With transition-state theory with Eckart tunneling on r2SCAN-D4//ωB97X-D3(BJ), we obtain for the abstraction reaction Cu(dmap)2 + OH -> Cu(CH₃N(CH₃)CH₂C(CH₃)O)(dmap) + H₂O (gas phase) (dmap: 1-dimethylamino-2-propoxide) (remark: not checked against measurements; spin-contaminated; overstated, as the saddle lies below the reactants) a log10 k at 100 °C (high-pressure limit, k in cm³ molecule⁻¹ s⁻¹) of -9.3, a log10 k at 200 °C (high-pressure limit, k in cm³ molecule⁻¹ s⁻¹) of -9.2, a log10 k at 300 °C (high-pressure limit, k in cm³ molecule⁻¹ s⁻¹) of -9.2 and a log10 k at 400 °C (high-pressure limit, k in cm³ molecule⁻¹ s⁻¹) of -9.1.
With transition-state theory with Eckart tunneling on r2SCAN-D4//ωB97X-D3(BJ), we obtain for the gas-phase protolysis MoO2BrF + HF → MoO2F2 + HBr (remark: the same calculation in ωB97M-V missed its lab check on rates) a log10 k at 100 °C (high-pressure limit, k in cm³ molecule⁻¹ s⁻¹) of -17.2, a log10 k at 200 °C (high-pressure limit, k in cm³ molecule⁻¹ s⁻¹) of -16.4, a log10 k at 300 °C (high-pressure limit, k in cm³ molecule⁻¹ s⁻¹) of -15.8 and a log10 k at 400 °C (high-pressure limit, k in cm³ molecule⁻¹ s⁻¹) of -15.3.
Calculations on the gas-phase abstraction reaction of ZrF₄ with GeH₃ to give ZrF₃ and GeH₃F with transition-state theory with Eckart tunneling on PW6B95-D3(BJ)//ωB97X-D3(BJ) (remark: not checked against measurements) yield a log10 k at 100 °C (high-pressure limit, k in cm³ molecule⁻¹ s⁻¹) of -25.2, a log10 k at 200 °C (high-pressure limit, k in cm³ molecule⁻¹ s⁻¹) of -22.0, a log10 k at 300 °C (high-pressure limit, k in cm³ molecule⁻¹ s⁻¹) of -20.3 and a log10 k at 400 °C (high-pressure limit, k in cm³ molecule⁻¹ s⁻¹) of -19.1.
With transition-state theory with Eckart tunneling on PW6B95-D3(BJ)//ωB97X-D3(BJ), we obtain for the gas-phase abstraction reaction of NbF₅ with GeH₃ to give NbF₄ and GeH₃F (remark: not checked against measurements) a log10 k at 100 °C (high-pressure limit, k in cm³ molecule⁻¹ s⁻¹) of -14.4, a log10 k at 200 °C (high-pressure limit, k in cm³ molecule⁻¹ s⁻¹) of -14.2, a log10 k at 300 °C (high-pressure limit, k in cm³ molecule⁻¹ s⁻¹) of -14.0 and a log10 k at 400 °C (high-pressure limit, k in cm³ molecule⁻¹ s⁻¹) of -13.9.